DFT results

## Sn<sub>4</sub>Rh [#68], (110) face, film 11.1 angstroms in thickness
HSE06 results
work function: 4.25 eV

## Co<sub>2</sub>Mn [#63], (010) face, film 19.0 angstroms in thickness
PBEsol results
work function: 5.13 eV

## NiCoLaP<sub>2</sub>, slab cut parallel to the (100) plane, thickness ≈ 8 Å, Y substituted for the outermost La
r²SCAN results
work function: 4.26 eV

## RhZrMg<sub>2</sub> [#99], (110) face, film 6.9 angstroms in thickness
HSE06 results
work function: 3.82 eV